First-principles data

According to rev-vdW-DF2, the reaction Ti(CH3CH(CH3)O)(NH2)* → Ti(CH3CH(CH3)OH)(NH)* on N/Ti-terminated TiN(100) (remark: this method puts whole depositions too far uphill) has a ΔEr (each adsorbed species calculated separately) of 1.85 eV.
According to r²SCAN+rVV10, the La-on-Hf substitutional defect at a head-to-tail 90° domain wall parallel to (011) in polar o-phase (Pca21) HfO2 (twin domains related by (a,c,b), b and c interchanged, defect charge -1, site (0, 0, 0) of the nonpolar parent cell, 74 Å² of wall per defect) has a shortest La bond length at the most stable site at the domain wall of 2.22 Å, a net atomic charge of La from Bader analysis, most stable site at the DW of 2.14 e, a min. La bond length (preferred domain) of 2.21 Å and an AIM charge of La (Bader partitioning) in the domain of lowest energy of 2.14 e.
According to r²SCAN+rVV10 with HSE06 band edges, C_Cd in hexagonal cadmium sulphide has a zero-phonon line energy E_ZPL for capture of an electron by the defect with charge +2 of 1.29 eV, a reorganisation energy λ for electron capture by a centre of charge +2 of 0.45 eV, a mean phonon energy ħω for electron capture at q = +2 of 28 meV, a lower bound on the Huang–Rhys factor S for electron capture in charge state +2 of 15.8, a classical electron capture barrier ΔEb (initial charge +2) of 0.40 eV and an emission linewidth at room temperature for electron capture by the +2 charge state of 0.37 eV.
At the r²SCAN+rVV10 level, the reaction SiH4(g) → SiH3* + H* (dissociative adsorption; SiH3 goes to the Al adatom and H to the Al rest atom) at an adatom and the nearest rest atom (bare Al and bare Al) on clean AlN(0001)-2×2 with Al adatoms (1.00 nm² cell) (remark: not checked against measurements; other bonds change too; the product isn't quite the equation's) shows an energy change on forming the product from the separated reactants of -1.54 eV.
At the HSE06//r²SCAN+rVV10 level, the removal of one surface atom as SiF2(g) on Si(111), each top Si atom capped by one H, after adsorption of 5.2 HF nm⁻² (1.15 nm^2 surface supercell) (remark: not checked against measurements; a rebuilt layer, which a real surface needn't reach; an upper bound) shows an E_removal (easiest site found, any ligands from the surface) of 1.14 eV.
According to DD-PBE0, nitrogen substituting for oxygen in amorphous indium gallium zinc oxide (In:Ga:Zn = 2:2:1) (original O coordination: 1 Ga at 1.93 Å, 2 In at 2.09 and 2.15 Å, 1 Zn at 2.15 Å, electron chemical potential at the CBM, referred to half a molecule each of N2 and O2) (remark: a learned potential made the glass; not checked against measurements, and a related check on crystals missed; a single hole may be bound too weakly; one site in one model) has a ΔEf (charge 0) of 4.95 eV.
At the r2SCAN meta-GGA level, an O atom (bonded to 1 In and 2 Zn; 3.98 Å from the defect) at interstitial H (charge +1; as a hydroxyl; nearest metals Zn at 2.6 Å, Zn at 2.6 Å and In at 3.1 Å) in amorphous InGaZnO4 of low density (4.75 g/cm³) (remark: such values missed their lab check; a learned potential made the glass) shows a ¹⁷O QCC (C_Q) of 5.09 MHz and an asymmetry ηQ of the quadrupole coupling tensor of 0.46.
According to RPBE at r²SCAN's lattice, N_i in beta-silicon nitride (charge 0, C1 but nearly Cs symmetry, local vibrational mode: the 2nd highest of 2, an asymmetric Si-N-Si stretch, in a phonon gap) (remark: its lab check passed, but had no case like this) has a vibrational frequency in the harmonic approximation of 814 cm-1.